Q: What does dielectric-dependent r²SCAN hybrid on r²SCAN geometries give for Si interstitial at the Si-core 30° basal Shockley partial dislocation in SiC in No. 186 (4H polytype, Burgers vector 1/3⟨1-100⟩, line along ⟨11-20⟩, glide plane (0001), core structure: glide set, with its core atoms paired along the line, one defect per 12.3 Å of line) (remark: the same calculation in r2SCAN missed its lab check in Si)?
A: The defect–dislocation interaction energy at E_F = E_g/2 above the VBM, attraction counted as positive, charge +1 at the core and +2 in bulk is 2.13 eV.

Task: estimate the r²SCAN+rVV10 result for the reaction O-H* + WF6 → O-WF5* + HF on amorphous SiO2 film surface with an areal OH density of 4.1/nm² (1.45 nm² cell) (remark: one patch of a glass that a learned potential made; the slab has a lower form).
Answer: d_TS(H–F) of the bond formed in the reaction 1.39 Å, d_TS(W–O) of the bond formed in the reaction 2.04 Å, d_TS(O–H) of the bond cleaved in the reaction 1.03 Å, d_TS(W–F) of the bond cleaved in the reaction 2.04 Å, lower bound for the imaginary normal-mode frequency of the first-order saddle point 145 cm-1 and ΔE_ZPE of the transition state with respect to the isolated reactants -0.02 eV

Q: What does r²SCAN+rVV10//rev-vdW-DF2 give for the reaction Ru(Me-amd)(CO)* → Ru(CO)* + Me-amd* on Ru(10-11) (Me-amd: N,N'-dimethylacetamidinate) (remark: the same calculation in rev-vdW-DF2 missed its lab check; close to its periodic image, so may depend on the cell's size)?
A: The activation barrier relative to the adsorbed reactant is 0.52 eV.

Q: What does ωB97M-V//ωB97X-D3(BJ) give for the gas-phase abstraction BCl3 + CH3 → BCl2 + CH3Cl?
A: The κ_Eckart (highest TS, 100 °C) is 1, the κ_Eckart (highest TS, 200 °C) is 1, the κ_Eckart (highest TS, 300 °C) is 1 and the κ_Eckart (highest TS, 400 °C) is 1.

Q: What does HSE06 (partly with r²SCAN force constants) + T-matrix and Boltzmann transport give for a Ti_Ga center in α-GaN (charge +1, no free-carrier scattering, averaged over directions) (remark: the same calculation in r2SCAN missed its lab check on dopants that give free carriers; the defect's scattering is probably a little low; from a small supercell, whose images affect the defect strongly)?
A: The phononic thermal conductivity at 300 K with 1 × 10¹⁷ defects per cubic centimeter is 238 W/m-K, the lattice thermal conductivity κ_L (300 K, 1e18 defects/cm³) is 238 W/m-K, the κ_L at 300 K with 1 × 10¹⁹ defects/cm³ is 229 W/m-K, the lattice contribution to the thermal conductivity at 300 K with 1 × 10²⁰ defects per cm³ is 183 W/m-K and the phonon thermal conductivity at 300 K and a defect density of 1 × 10²¹ cm⁻³ is 93.2 W/m-K.

Q: What does r²SCAN-D4//PBE0-D3(BJ) give for the gas-phase reaction Al(iPr-amd)I2 → AlI2 + iPr-amd (iPr-amd: N,N'-diisopropylacetamidinate) (remark: not checked against measurements)?
A: The heat of reaction, ΔH, at 298 K is 482.4 kJ mol⁻¹.

Task: estimate the HSE06 on r²SCAN+rVV10 geometries result for zinc-blende-type GaN alloyed with Ge, with cation-site fractions of 6.25% Ge and 2.08% compensating vacancies (stress-free, one quasi-random Ga44Ge3N48 cell) (remark: not checked against measurements).
Answer: energy relative to the wurtzite phase 23.4 meV per formula unit

Q: What does r²SCAN+rVV10 give for perovskite-phase NaTaO3 ((001) film at -2% biaxial strain, space group Pnma, pseudocubic axes a ≤ b) (remark: this method missed its lab check; r2SCAN+rVV10 missed a lab check of how strain shifts anatase's soft mode; the soft mode is very sensitive to the pseudopotentials)?
A: The polar soft-mode frequency ω_SM along a is 111 cm-1, the soft-mode frequency along the b axis is 111 cm-1, the soft-mode frequency (E ∥ c) is 47 cm-1, the a-axis soft-mode contribution normalized to the a-axis ionic dielectric constant is 0.24, the fraction of the b-axis ionic permittivity due to the soft mode is 0.24 and the soft-mode dielectric strength normalised to the sum over all polar phonons (E ∥ c) is 0.89.

Q: What does scalar-relativistic ωB97M-V give for an isolated pair of neutral Rh and In atoms (lowest electronic state found, head-on collision, by centre-of-mass energy) (remark: not checked against measurements)?
A: The r_min(E = 1000 eV) is 0.705 Å and the r_min(E = 3000 eV) is 0.508 Å.

Q: What does PBEsol on r²SCAN+rVV10 geometries give for TiO2 anatase ((001) film at -2% biaxial strain, space group I41/amd, the ideal anatase cell's axes a ≤ b) (remark: this method missed its lab check)?
A: The ion-clamped dielectric constant in the a direction is 6.81, the high-frequency dielectric constant along b is 6.81 and the optical dielectric constant along the c axis is 6.14.

Q: What does scalar-relativistic CCSD(T) give for an isolated Se⁰–Kr⁰ atom pair (lowest electronic state found, head-on collision, by centre-of-mass energy) (remark: not checked against measurements)?
A: The r_min(E = 1000 eV) is 0.616 Å.

Task: estimate the optB88-vdW//r²SCAN+rVV10 result for the reaction EtOH → C2H5O* + H* (by C-H scission, with further changes of bonds; EtOH = ethanol) on pristine C54-TiSi2(001) (1.57 nm² cell) (remark: not checked against measurements; other bonds change too; the slab has a lower form).
Answer: reaction energy before product desorption, relative to the separated reactants -0.24 eV

Q: What does scalar-relativistic r²SCAN give for an isolated C⁰–Ru⁰ atom pair (lowest electronic state found, classical scattering by the repulsive part of the potential, by centre-of-mass energy) (remark: not checked against measurements)?
A: The diffusion cross section at 100 eV is 2.30 Å², the diffusion cross section at 300 eV is 1.43 Å², the diffusion cross section at 1000 eV is 0.686 Å² and the diffusion cross section at 3000 eV is 0.302 Å².

Q: What does r²SCAN+rVV10 give for the reaction Si-N + HF → Si-F + H-N of one molecule with one Si-N bond in Si44N62H26 supercell representing amorphous SiN:H with 20 at% H (at one 1.86 Å bond picked for a low product, with the attacked Si bonded to 4 N, and the leaving N to 3 Si at angles of 120° and 128° to the bond, before the molecule comes) (remark: the glass is a bond-switching model)?
A: The partial charge of the attacked silicon from Bader analysis is 3.07 e and the Bader charge on the leaving N atom is -2.30 e.

Q: What does ωB97M-V without VV10//ωB97X-D3(BJ) give for gaseous GeH2(PH3) (name: dihydrido(phosphine)germanium)?
A: The total dipole moment is 3.43 D.

Task: estimate the optB88-vdW//rev-vdW-DF2 result for Mo(C5H7O2)2 adsorbed on the (110) facet of Mo (acac: acetylacetonate) (remark: the same calculation in rev-vdW-DF2 missed its lab check).
Answer: reaction energy to form it from solid molybdenum and gaseous CH4, H2O and H2 5.29 eV

Task: estimate the ωB97X-D3(BJ) result for the reaction of HfCl4 with HI to form HfCl3I and HCl in the gas phase.
Answer: reacting Hf-Cl bond length in reactant 1 2.31 Å, Mayer's bond order for the reacting hafnium-chlorine bond in the first-listed reactant 1.17, first reactant's Hirshfeld charge on hafnium 0.66 e, internuclear distance of the reacting H–I bond in the second reactant 1.61 Å and Mayer bond index for the H-I bond that reacts in the second reactant 0.99

Task: estimate the r²SCAN+rVV10 result for one Na atom on a free-standing graphene monolayer with a divacancy and 4 substitutional O at its rim (where it lands) (remark: the spin state depends on the k-mesh).
Answer: Na magnetic moment (Hirshfeld) 0.00 μB and M_tot 0 μB

Task: estimate the ωB97M-V//ωB97X-D3(BJ) result for the gas-phase dissociative ionization e⁻ + SiH3(dmp) → SiH3⁺ + dmp + 2 e⁻ (dmp: 3-dimethylaminopropyl) (remark: not checked against measurements).
Answer: thermodynamic threshold (T = 0 K) 11.70 eV

Task: estimate the rev-vdW-DF2 result for a single Si dopant replacing a host atom 1.8 Å under the Rh(100) surface (remark: this method missed its lab check on pure metals).
Answer: substitution energy E_sub (Si on the Rh site, elemental solid reference states) -1.40 eV and segregation energy ΔE_seg referenced to a like site 3.7 Å beneath the surface (negative values favour this site) -0.31 eV

Q: What does PBEsol in Quantum ESPRESSO on r²SCAN+rVV10 geometries give for (0001)-oriented wurtzite GaN between short-circuited tantalum-terminated TaN(111) electrodes (8 cation planes thick, rock-salt TaN strained to fit the film, single domain) (remark: the same calculation in HSE06 missed its lab check; an interface reacted; a band edge is near the Fermi level in r2SCAN+rVV10, so carriers may spill into the film; in GaN, electron barriers came out too high and hole barriers too low)?
A: The electron Schottky barrier height with polarization pointing away from the interface is 0.35 eV, the conduction-band offset from the electrode Fermi level (P toward the interface) is -0.12 eV, the p-type Schottky barrier with polarisation pointing away from the interface is 1.60 eV and the hole Schottky barrier height with polarization pointing toward the interface is 2.07 eV.

Task: estimate the HISS result for self-trapped holes (a peroxide at charge +2) in amorphous In-Ga-Zn oxide (In:Ga:Zn = 5:1:6) (on atoms within a few Å of an O site at the top of the valence band, originally bonded to Zn at 1.96 Å, Zn at 1.98 Å, Zn at 2.00 Å, In at 2.15 Å, Fermi level at the conduction band minimum, against the perfect film) (remark: a learned potential made the glass; not checked against measurements, and a related check on crystals missed; one site in one model).
Answer: E_f (q = +2) 3.70 eV

Q: What does harmonic transition-state theory on optB88-vdW//rev-vdW-DF2 give for the decomposition of chemisorbed or physisorbed AlHCl to surface-bound AlH and Cl on Al/Ir-terminated IrAl(110) (remark: the same calculation in rev-vdW-DF2 missed its lab check on barriers)?
A: The log10 of the backward rate constant in site⁻¹ s⁻¹ at 300 °C and unit coverages is 11.8.

Task: estimate the harmonic transition-state theory on r²SCAN+rVV10//rev-vdW-DF2 result for the elementary step CCC* → C2* + C* on RuAl(100) with Al termination (remark: the same calculation in rev-vdW-DF2 missed its lab check on barriers).
Answer: log10(k_f/s⁻¹) at 200 °C -0.1, log10(k_f/s⁻¹) at 300 °C 2.2, log10(k_f/s⁻¹) at 400 °C 3.8 and log10 of the backward rate constant in site⁻¹ s⁻¹ at 300 °C and unit coverages 1.8

Task: estimate the r2SCAN result for an O atom (bonded to 2 In, 1 Ga and 1 Zn; 2.82 Å from the defect) at interstitial H (charge -1; as a hydroxyl; nearest metals In at 2.6 Å, In at 2.6 Å, Ga at 2.7 Å, Ga at 2.8 Å and In at 2.8 Å) in low-density amorphous structure of InGaZnO4 at 5.24 grams per cubic centimetre (remark: such values missed their lab check; a learned potential made the glass; metals trap two of the electrons, and in HSE06 such forms are almost never as stable as charge +1).
Answer: electric quadrupole coupling constant C_Q of the O-17 nucleus -1.91 MHz and η_Q 0.16

Task: estimate the B3LYP-D4/C-PCM result for the aqueous cleavage of the Si-F bond of Si(OSiH3)(OH)2-F (a cluster model of fluorinated SiO2) by OH⁻ (3 further explicit waters, etchant at 1 mol/L, associative path) (remark: this method missed its lab check).
Answer: free-energy increase ΔG at 25 °C between the two states identified by ωB97M-V as setting the barrier 63.7 kJ mol⁻¹

Q: What does r²SCAN on r²SCAN+rVV10 geometries give for the adsorbed product of the step OH* + CF3COOH → O2CCF3* + H2O on OH-terminated MgO(111) with a bridging OH density of 13.1 nm⁻² (coverage 1.09 per nm²) (remark: the product may have lower forms)?
A: The ΔE_vac (adsorbate-covered minus adsorbate-free surface) is 1.52 eV.

Q: What does r²SCAN + spin-orbit coupling + Boltzmann transport with a constant relaxation time give for HfOs in No. 221 (r2SCAN structure) (remark: the same calculation in r2SCAN missed its lab check on Hall coefficients for a constant mean free path)?
A: The weak-field ordinary Hall coefficient at 295 K is 7.97 ×10⁻¹⁰ m³/C.

Task: estimate the r2SCAN result for an In atom (bonded to 4 O; 3.87 Å from the defect) at interstitial H (charge -1; as H on metal; nearest metals In at 1.9 Å, In at 2.2 Å, In at 2.6 Å, In at 3.2 Å and In at 3.3 Å) in a-InGaZnO (In:Ga:Zn = 10:1:1) (remark: such values missed their lab check, which had only other elements; a learned potential made the glass; usually not the lowest form at this charge).
Answer: ¹¹⁵In C_Q 119 MHz and η_Q 0.65

Q: What does PBEsol give for the asymmetric 65° grain boundary (5 -2 11)/(-6 -1 9) in D022 Al3Ti (remark: not checked against measurements)?
A: The grain-boundary energy γ_GB is 1.2 J/m^2.

Task: estimate the rev-vdW-DF2 on r²SCAN+rVV10 geometries result for the reaction Ge-O + H2O → Ge-OH + H-O of one molecule with one Ge-O bond in amorphous GeO2 (at one 1.76 Å bond picked as typical, with the attacked Ge bonded to 4 O, and the leaving O to 2 Ge at an angle of 126° to the bond) (remark: the same calculation in r2SCAN+rVV10 missed its lab check on reaction energies; a learned potential made the glass; other bonds change too).
Answer: E(product) − E(empty glass) − E(free molecule) 0.07 eV

Task: estimate the ωB97M(2) with measured sublimation enthalpies and rev-vdW-DF2's formation energy of the solid result for the reaction MoF6(g) + 7/2 SiH4(g) → MoSi2(s) + 3/2 SiF4(g) + 7 H2(g) (remark: the same calculation in ωB97M-V missed its lab check).
Answer: ΔH_rxn(298 K) -10.00 eV